First-principles data

At the binary-encounter-Bethe (BEB) theory on Hartree-Fock orbitals with an ωB97M-V threshold level, gaseous AlMe2(CH2SiMe3) (name: dimethyl(trimethylsilylmethyl)aluminium) (remark: not checked against measurements) shows a total ionisation cross section σ_ion for 10 eV electrons of 0.169 Å², a total ionisation cross section σ_ion for 12 eV electrons of 0.800 Å², a total ionisation cross section σ_ion for 15 eV electrons of 2.86 Å², a total ionisation cross section σ_ion for 20 eV electrons of 8.65 Å², a total ionisation cross section σ_ion for 30 eV electrons of 16.5 Å² and a total ionisation cross section σ_ion for 50 eV electrons of 22.6 Å². According to binary-encounter-Bethe (BEB) theory on Hartree-Fock orbitals with an ωB97M-V threshold, gaseous Cu(OEt) (name: ethoxocopper) (remark: not checked against measurements; Hartree-Fock's electronic state may differ from DFT's) has a total ionisation cross section σ_ion for 10 eV electrons of 0.226 Å², a total ionisation cross section σ_ion for 12 eV electrons of 0.629 Å², a total ionisation cross section σ_ion for 15 eV electrons of 1.43 Å², a total ionisation cross section σ_ion for 20 eV electrons of 3.26 Å², a total ionisation cross section σ_ion for 30 eV electrons of 6.10 Å² and a total ionisation cross section σ_ion for 50 eV electrons of 8.91 Å². According to binary-encounter-Bethe (BEB) theory on Hartree-Fock orbitals with an ωB97M-V threshold, gaseous TiCl3(NC4H8) (name: trichloro(pyrrolidino)titanium) (remark: not checked against measurements; Hartree-Fock's electronic state may differ from DFT's) has a total ionisation cross section σ_ion for 10 eV electrons of 0.121 Å², a total ionisation cross section σ_ion for 12 eV electrons of 0.404 Å², a total ionisation cross section σ_ion for 15 eV electrons of 2.27 Å², a total ionisation cross section σ_ion for 20 eV electrons of 7.52 Å², a total ionisation cross section σ_ion for 30 eV electrons of 15.1 Å² and a total ionisation cross section σ_ion for 50 eV electrons of 21.6 Å². According to binary-encounter-Bethe (BEB) theory on Hartree-Fock orbitals with an ωB97M-V threshold, gaseous PH2(OtBu) (name: (tert-butoxy)phosphine) (remark: not checked against measurements) has a total ionisation cross section σ_ion for 10 eV electrons of 0.0988 Å², a total ionisation cross section σ_ion for 12 eV electrons of 0.500 Å², a total ionisation cross section σ_ion for 15 eV electrons of 1.64 Å², a total ionisation cross section σ_ion for 20 eV electrons of 4.91 Å², a total ionisation cross section σ_ion for 30 eV electrons of 10.1 Å² and a total ionisation cross section σ_ion for 50 eV electrons of 14.5 Å². According to binary-encounter-Bethe (BEB) theory on Hartree-Fock orbitals with an ωB97M-V threshold, gaseous PH2(NH2) (name: aminophosphine) (remark: not checked against measurements) has a total ionisation cross section σ_ion for 10 eV electrons of 0.0258 Å², a total ionisation cross section σ_ion for 12 eV electrons of 0.497 Å², a total ionisation cross section σ_ion for 15 eV electrons of 1.33 Å², a total ionisation cross section σ_ion for 20 eV electrons of 2.84 Å², a total ionisation cross section σ_ion for 30 eV electrons of 4.98 Å² and a total ionisation cross section σ_ion for 50 eV electrons of 6.59 Å². At the binary-encounter-Bethe (BEB) theory on Hartree-Fock orbitals with an ωB97M-V threshold level, gaseous Si(OMe)(OEt) (name: ethoxo(methoxo)silicon) (remark: not checked against measurements) shows a total ionisation cross section σ_ion for 10 eV electrons of 0.169 Å², a total ionisation cross section σ_ion for 12 eV electrons of 0.578 Å², a total ionisation cross section σ_ion for 15 eV electrons of 1.68 Å², a total ionisation cross section σ_ion for 20 eV electrons of 4.38 Å², a total ionisation cross section σ_ion for 30 eV electrons of 8.81 Å² and a total ionisation cross section σ_ion for 50 eV electrons of 12.7 Å². According to binary-encounter-Bethe (BEB) theory on Hartree-Fock orbitals with an ωB97M-V threshold, gaseous TiCl3(NHtBu) (name: (tert-butylamido)trichlorotitanium) (remark: not checked against measurements; Hartree-Fock's electronic state may differ from DFT's) has a total ionisation cross section σ_ion for 10 eV electrons of 0.0523 Å², a total ionisation cross section σ_ion for 12 eV electrons of 0.310 Å², a total ionisation cross section σ_ion for 15 eV electrons of 2.03 Å², a total ionisation cross section σ_ion for 20 eV electrons of 7.54 Å², a total ionisation cross section σ_ion for 30 eV electrons of 15.5 Å² and a total ionisation cross section σ_ion for 50 eV electrons of 22.2 Å². At the binary-encounter-Bethe (BEB) theory on Hartree-Fock orbitals with an ωB97M-V threshold level, gaseous GaFBr (name: bromofluorogallium) (remark: not checked against measurements) shows a total ionisation cross section σ_ion for 10 eV electrons of 0.0371 Å², a total ionisation cross section σ_ion for 12 eV electrons of 0.247 Å², a total ionisation cross section σ_ion for 15 eV electrons of 1.23 Å², a total ionisation cross section σ_ion for 20 eV electrons of 2.93 Å², a total ionisation cross section σ_ion for 30 eV electrons of 5.16 Å² and a total ionisation cross section σ_ion for 50 eV electrons of 6.99 Å². According to binary-encounter-Bethe (BEB) theory on Hartree-Fock orbitals with an ωB97M-V threshold, gaseous SbFBr (name: bromofluoroantimony) (remark: not checked against measurements) has a total ionisation cross section σ_ion for 10 eV electrons of 0.225 Å², a total ionisation cross section σ_ion for 12 eV electrons of 0.583 Å², a total ionisation cross section σ_ion for 15 eV electrons of 1.92 Å², a total ionisation cross section σ_ion for 20 eV electrons of 3.96 Å², a total ionisation cross section σ_ion for 30 eV electrons of 6.63 Å² and a total ionisation cross section σ_ion for 50 eV electrons of 8.52 Å². At the binary-encounter-Bethe (BEB) theory on Hartree-Fock orbitals with an ωB97M-V threshold level, gaseous GeMe3(SiMe3) (name: trimethyl(trimethylsilyl)germane) (remark: not checked against measurements) shows a total ionisation cross section σ_ion for 10 eV electrons of 0.341 Å², a total ionisation cross section σ_ion for 12 eV electrons of 1.10 Å², a total ionisation cross section σ_ion for 15 eV electrons of 3.13 Å², a total ionisation cross section σ_ion for 20 eV electrons of 9.04 Å², a total ionisation cross section σ_ion for 30 eV electrons of 17.2 Å² and a total ionisation cross section σ_ion for 50 eV electrons of 23.4 Å². At the binary-encounter-Bethe (BEB) theory on Hartree-Fock orbitals with an ωB97M-V threshold level, gaseous InH2(SiMe3) (name: dihydrido(trimethylsilyl)indium) (remark: not checked against measurements) shows a total ionisation cross section σ_ion for 10 eV electrons of 0.346 Å², a total ionisation cross section σ_ion for 12 eV electrons of 1.09 Å², a total ionisation cross section σ_ion for 15 eV electrons of 2.82 Å², a total ionisation cross section σ_ion for 20 eV electrons of 6.85 Å², a total ionisation cross section σ_ion for 30 eV electrons of 12.2 Å² and a total ionisation cross section σ_ion for 50 eV electrons of 16.3 Å². According to binary-encounter-Bethe (BEB) theory on Hartree-Fock orbitals with an ωB97M-V threshold, gaseous RhMeCl2 (name: dichloro(methyl)rhodium) (remark: not checked against measurements; Hartree-Fock's electronic state may differ from DFT's; a ground state's spin is unsure) has a total ionisation cross section σ_ion for 10 eV electrons of 0.0134 Å², a total ionisation cross section σ_ion for 12 eV electrons of 0.194 Å², a total ionisation cross section σ_ion for 15 eV electrons of 1.68 Å², a total ionisation cross section σ_ion for 20 eV electrons of 4.65 Å², a total ionisation cross section σ_ion for 30 eV electrons of 8.89 Å² and a total ionisation cross section σ_ion for 50 eV electrons of 12.5 Å². According to binary-encounter-Bethe (BEB) theory on Hartree-Fock orbitals with an ωB97M-V threshold, gaseous S(OMe)2 (name: dimethoxosulfur) (remark: not checked against measurements) has a total ionisation cross section σ_ion for 10 eV electrons of 0.235 Å², a total ionisation cross section σ_ion for 12 eV electrons of 0.609 Å², a total ionisation cross section σ_ion for 15 eV electrons of 1.44 Å², a total ionisation cross section σ_ion for 20 eV electrons of 3.52 Å², a total ionisation cross section σ_ion for 30 eV electrons of 7.17 Å² and a total ionisation cross section σ_ion for 50 eV electrons of 10.5 Å². According to binary-encounter-Bethe (BEB) theory on Hartree-Fock orbitals with an ωB97M-V threshold, gaseous Ge(OMe)3 (name: trimethoxogermanium) (remark: not checked against measurements) has a total ionisation cross section σ_ion for 10 eV electrons of 0.158 Å², a total ionisation cross section σ_ion for 12 eV electrons of 0.347 Å², a total ionisation cross section σ_ion for 15 eV electrons of 1.43 Å², a total ionisation cross section σ_ion for 20 eV electrons of 4.26 Å², a total ionisation cross section σ_ion for 30 eV electrons of 9.28 Å² and a total ionisation cross section σ_ion for 50 eV electrons of 13.9 Å². According to binary-encounter-Bethe (BEB) theory on Hartree-Fock orbitals with an ωB97M-V threshold, gaseous Me2C=CH2 (name: isobutene) (remark: not checked against measurements) has a total ionisation cross section σ_ion for 10 eV electrons of 0.120 Å², a total ionisation cross section σ_ion for 12 eV electrons of 0.471 Å², a total ionisation cross section σ_ion for 15 eV electrons of 1.18 Å², a total ionisation cross section σ_ion for 20 eV electrons of 3.33 Å², a total ionisation cross section σ_ion for 30 eV electrons of 6.72 Å² and a total ionisation cross section σ_ion for 50 eV electrons of 9.60 Å². According to binary-encounter-Bethe (BEB) theory on Hartree-Fock orbitals with an ωB97M-V threshold, gaseous LaMeCl2 (name: dichloro(methyl)lanthanum) (remark: not checked against measurements; Hartree-Fock's electronic state may differ from DFT's) has a total ionisation cross section σ_ion for 10 eV electrons of 0.184 Å², a total ionisation cross section σ_ion for 12 eV electrons of 0.601 Å², a total ionisation cross section σ_ion for 15 eV electrons of 2.88 Å², a total ionisation cross section σ_ion for 20 eV electrons of 6.59 Å², a total ionisation cross section σ_ion for 30 eV electrons of 10.9 Å² and a total ionisation cross section σ_ion for 50 eV electrons of 14.4 Å².